Computed values

With harmonic transition-state theory on RPBE//rev-vdW-DF2, we obtain for CCHCHC* → CHCHC* + C* on Rh(100) a log10 of the forward rate constant in s⁻¹ at 200 °C of -1.2, a log10 of the forward rate constant in s⁻¹ at 300 °C of 1.3, a log10 of the forward rate constant in s⁻¹ at 400 °C of 3.0 and a log10(k_rev/s⁻¹) at 300 °C, per site at unit coverages of 1.7.
Calculations on CH3N(C)CHCHO(a) → CH3N(C)CHCO(a) + H(a) on the Co(0001) facet with harmonic transition-state theory on optB88-vdW//rev-vdW-DF2 (remark: the same calculation in rev-vdW-DF2 missed its lab check on barriers) yield a log10 of the forward rate constant in s⁻¹ at 200 °C of 6.1, a log10 of the forward rate constant in s⁻¹ at 300 °C of 7.2, a log10 of the forward rate constant in s⁻¹ at 400 °C of 8.0 and a log10(k_rev/s⁻¹) at 300 °C, per site at unit coverages of 5.7.
Calculations on the reaction CH3CH(CH3)OH* → CH3C(CH3)OH* + H* on Ru(0001) precovered with 2.5 acac per nm² (1.59 nm² cell, acac: acetylacetonate) with harmonic transition-state theory on rev-vdW-DF2 (remark: this method missed its lab check on clean surfaces' barriers; the barrier may be too high, as the path starts above the reactants' lowest state; may be too fast, as any rise to the separated fragments isn't counted) yield a log10 of the forward rate constant in s⁻¹ at 200 °C of -0.8, a log10 of the forward rate constant in s⁻¹ at 300 °C of 1.6, a log10 of the forward rate constant in s⁻¹ at 400 °C of 3.3 and a log10 of the reactive sticking probability at 300 °C, assuming no blocking by the layer of -9.0.
Calculations on splitting of CH2CCH* into co-products CH2C* and CH* on the (111) face of platinum with harmonic transition-state theory on optB88-vdW//rev-vdW-DF2 (remark: the same calculation in rev-vdW-DF2 missed its lab check on barriers; the barrier may be far too high, as the top wasn't joined to the reactant; no saddle, as the path falls straight to the products) yield a log10 of the forward rate constant in s⁻¹ at 200 °C of 1.3, a log10 of the forward rate constant in s⁻¹ at 300 °C of 3.4, a log10 of the forward rate constant in s⁻¹ at 400 °C of 4.8 and a log10(k_rev/s⁻¹) at 300 °C, per site at unit coverages of -1.8.
With harmonic transition-state theory on r2SCAN+rVV10//rev-vdW-DF2, we obtain for splitting of Ir(CH2CHCH2)(CO)* into co-products Ir(CH2CHCH2)* and CO* on the (100) face of iridium (remark: the same calculation in rev-vdW-DF2 missed its lab check on barriers) a log10 of the forward rate constant in s⁻¹ at 200 °C of 9.5, a log10 of the forward rate constant in s⁻¹ at 300 °C of 10.2, a log10 of the forward rate constant in s⁻¹ at 400 °C of 10.7 and a log10(k_rev/s⁻¹) at 300 °C, per site at unit coverages of 9.2.
Calculations on the reaction Mo(N(CH3)2)3* → Mo(N(CH3)2)2* + N(CH3)2* on Mo/Si-terminated tetragonal MoSi2(110) with harmonic transition-state theory on optB88-vdW//rev-vdW-DF2 (remark: the same calculation in rev-vdW-DF2 missed its lab check on barriers) yield a log10 of the forward rate constant in s⁻¹ at 200 °C of 3.0, a log10 of the forward rate constant in s⁻¹ at 300 °C of 4.6, a log10 of the forward rate constant in s⁻¹ at 400 °C of 5.7 and a log10(k_rev/s⁻¹) at 300 °C, per site at unit coverages of 4.2.
Calculations on the reaction MoCp2Cl2* → Mo(cyclo[CCHCHCHCH])CpCl2* + H* on Mo(110) precovered with 14.3 Zn per nm² (1.75 nm² of surface per periodic cell) with harmonic transition-state theory on optB88-vdW//rev-vdW-DF2 (remark: the same calculation in rev-vdW-DF2 missed its lab check on clean surfaces' barriers; the barrier may be too high, as the path starts above the reactants' lowest state; may be too fast, as any rise to the separated fragments isn't counted) yield a log10 of the forward rate constant in s⁻¹ at 200 °C of 1.4, a log10 of the forward rate constant in s⁻¹ at 300 °C of 3.3, a log10 of the forward rate constant in s⁻¹ at 400 °C of 4.7 and a base-10 logarithm of the reactive sticking coefficient at 300 °C of -2.2.
Calculations on the dissociation SiH3Cl* → SiH3* + Cl* on the mixed Ni/Si-terminated NiSi(111) surface precovered with 1.9 dmap per nm² (1.54 nm² cell, dmap: 1-dimethylamino-2-propoxide) with harmonic transition-state theory on optB88-vdW//rev-vdW-DF2 (remark: the same calculation in rev-vdW-DF2 missed its lab check on clean surfaces' barriers; the layer has a lower arrangement that the search missed; the barrier may be too low, as DFT didn't follow the whole path) yield a log10 of the forward rate constant in s⁻¹ at 200 °C of 11.0, a log10 of the forward rate constant in s⁻¹ at 300 °C of 11.2, a log10 of the forward rate constant in s⁻¹ at 400 °C of 11.4, a log10(k_rev/s⁻¹) at 300 °C, per site at unit coverages of 1.8 and a log10 of the reactive sticking probability at 300 °C, assuming no blocking by the layer of -0.1.
With harmonic transition-state theory on r2SCAN+rVV10//rev-vdW-DF2, we obtain for the reaction Ti(N(CH3)2)4* + H* → Ti(N(CH3)2)3* + HN(CH3)2* on Si-terminated C54-TiSi2(111) precovered with 13.2 H per nm² (1.82 nm² of surface per periodic cell) (remark: the same calculation in rev-vdW-DF2 missed its lab check on clean surfaces' barriers; the surface itself rearranges; the layer rearranges into a lower form than its reference; the layer has a lower arrangement that the search missed; the search may have missed a lower arrangement of the layer; may include a further rebuilding of the surface; may be too fast, as any rise to the separated fragments isn't counted) a lg(kf/s⁻¹) at 200 °C, site-normalised, unit coverages of -7.0, a lg(kf/s⁻¹) at 300 °C, site-normalised, unit coverages of -3.6 and a lg(kf/s⁻¹) at 400 °C, site-normalised, unit coverages of -1.1.
With harmonic transition-state theory on optB88-vdW//rev-vdW-DF2, we obtain for the loss of one H atom from adsorbed CNH to the Al/Ru-terminated RuAl(110) surface, leaving CN* and H* (remark: the same calculation in rev-vdW-DF2 missed its lab check on barriers) a log10 of the forward rate constant in s⁻¹ at 200 °C of 7.6, a log10 of the forward rate constant in s⁻¹ at 300 °C of 8.5, a log10 of the forward rate constant in s⁻¹ at 400 °C of 9.1 and a log10(k_rev/s⁻¹) at 300 °C, per site at unit coverages of 6.7.
Calculations on the splitting of surface-bound Ni(CH2CHCH2)2 into adsorbed Ni(CH2CHCH2)(CH2CHCH) and one hydrogen adatom on the silicon-terminated (111) face of NiSi2 precovered with 7.8 chlorine atoms per square nanometer (1.15 nm² of surface per periodic cell) with harmonic transition-state theory on r2SCAN+rVV10//rev-vdW-DF2 (remark: the same calculation in rev-vdW-DF2 missed its lab check on clean surfaces' barriers; it may split as it lands; the surface itself rearranges; the layer rearranges into a higher form than its reference, and a lower one may exist; may be too fast, as any rise to the separated fragments isn't counted) yield a log10 of the forward rate constant in s⁻¹ at 200 °C of -10.2, a log10 of the forward rate constant in s⁻¹ at 300 °C of -6.3 and a log10 of the forward rate constant in s⁻¹ at 400 °C of -3.6.
Calculations on the reaction Ni(CH2CHCH2)2* → Ni(CH2CHCH2)(CH2CCH2)* + H* on Ni-terminated δ-Ni2Si(100) (axes b < a < c) precovered with 4.8 I per nm² (1.05 nm² cell) with harmonic transition-state theory on optB88-vdW//rev-vdW-DF2 (remark: the same calculation in rev-vdW-DF2 missed its lab check on clean surfaces' barriers; close to its periodic image, so may depend on the cell's size; the barrier may be too high, as the path starts above the reactants' lowest state; the layer rearranges into a higher form than its reference, and a lower one may exist; may be too fast, as any rise to the separated fragments isn't counted) yield a log10 of the forward rate constant in s⁻¹ at 200 °C of -4.9, a log10 of the forward rate constant in s⁻¹ at 300 °C of -1.9 and a log10 of the forward rate constant in s⁻¹ at 400 °C of 0.3.
Calculations on Si2H6* dissociation to SiH3SiH2* and H* on the Co/Si-terminated CoSi(100) surface with 13.7 preadsorbed Si atoms per nm² (1.17 nm² of surface per periodic cell) with harmonic transition-state theory on optB88-vdW//rev-vdW-DF2 (remark: the same calculation in rev-vdW-DF2 missed its lab check on clean surfaces' barriers) yield a log10 of the forward rate constant in s⁻¹ at 200 °C of 6.4, a log10 of the forward rate constant in s⁻¹ at 300 °C of 7.4, a log10 of the forward rate constant in s⁻¹ at 400 °C of 8.0, a log10(k_rev/s⁻¹) at 300 °C, per site at unit coverages of -1.3 and a base-10 logarithm of the reactive sticking coefficient at 300 °C of -3.7.
Calculations on the dissociation of adsorbed AlH2(N(CH3)2) into adsorbed AlH2 and adsorbed N(CH3)2 on Al-terminated NiAl(100) with harmonic transition-state theory on rev-vdW-DF2 (remark: this method missed its lab check on barriers) yield a log10 of the forward rate constant in s⁻¹ at 200 °C of 4.7, a log10 of the forward rate constant in s⁻¹ at 300 °C of 6.2, a log10 of the forward rate constant in s⁻¹ at 400 °C of 7.3, a log10(k_rev/s⁻¹) at 300 °C, per site at unit coverages of 5.7 and a base-10 logarithm of the reactive sticking coefficient at 300 °C of 0.0.
Calculations on the reaction Al(iPr-amd)I* → AlI* + iPr-amd* on Al/Cu-terminated θ-CuAl2(101) (iPr-amd: N,N'-diisopropylacetamidinate) with harmonic transition-state theory on rev-vdW-DF2 (remark: this method missed its lab check on barriers) yield a log10 of the forward rate constant in s⁻¹ at 200 °C of -0.6, a log10 of the forward rate constant in s⁻¹ at 300 °C of 1.6, a log10 of the forward rate constant in s⁻¹ at 400 °C of 3.2 and a log10(k_rev/s⁻¹) at 300 °C, per site at unit coverages of 4.1.
With harmonic transition-state theory on optB88-vdW//rev-vdW-DF2, we obtain for Al(CH3CH(CH2)CH3)3I(a) → Al(CH3CH(CH2)CH3)3(a) + I(a) on Al/Cu-terminated η2-CuAl(001) in the b < c < a setting (remark: the same calculation in rev-vdW-DF2 missed its lab check on barriers) a log10 of the forward rate constant in s⁻¹ at 200 °C of 11.2, a log10 of the forward rate constant in s⁻¹ at 300 °C of 11.5 and a log10 of the forward rate constant in s⁻¹ at 400 °C of 11.7.
Calculations on the reaction HN(CH3)2* → N(CH3)2* + H* on Al-terminated D023-ZrAl3(110) with harmonic transition-state theory on optB88-vdW//rev-vdW-DF2 (remark: the same calculation in rev-vdW-DF2 missed its lab check on barriers) yield a log10 of the forward rate constant in s⁻¹ at 200 °C of 5.2, a log10 of the forward rate constant in s⁻¹ at 300 °C of 6.6, a log10 of the forward rate constant in s⁻¹ at 400 °C of 7.7, a log10(k_rev/s⁻¹) at 300 °C, per site at unit coverages of -0.2 and a base-10 logarithm of the reactive sticking coefficient at 300 °C of -0.2.
With harmonic transition-state theory on rev-vdW-DF2, we obtain for the loss of one F atom from adsorbed SiClF3 to the Co/Si-terminated CoSi2(110) surface, leaving SiClF2* and F* (remark: this method missed its lab check on barriers; DFT didn't follow the whole path) a log10 of the forward rate constant in s⁻¹ at 200 °C of 2.8, a log10 of the forward rate constant in s⁻¹ at 300 °C of 4.4, a log10 of the forward rate constant in s⁻¹ at 400 °C of 5.5, a log10(k_rev/s⁻¹) at 300 °C, per site at unit coverages of 0.5 and a base-10 logarithm of the reactive sticking coefficient at 300 °C of -9.1.
With harmonic transition-state theory on optB88-vdW//rev-vdW-DF2, we obtain for adsorbed Al(CH3)2Cl → adsorbed Al(CH3)2 + adsorbed Cl on Al/Sc-terminated Al3Sc(111) bearing 2.5 Me-amd ligands per nm² (2.03 nm² cell, Me-amd: N,N'-dimethylacetamidinate) (remark: the same calculation in rev-vdW-DF2 missed its lab check on clean surfaces' barriers; may be too fast, as any rise to the separated fragments isn't counted) a log10 of the forward rate constant in s⁻¹ at 200 °C of 8.7, a log10 of the forward rate constant in s⁻¹ at 300 °C of 9.3, a log10 of the forward rate constant in s⁻¹ at 400 °C of 9.8 and a log10 of the reactive sticking probability at 300 °C, assuming no blocking by the layer of 0.0.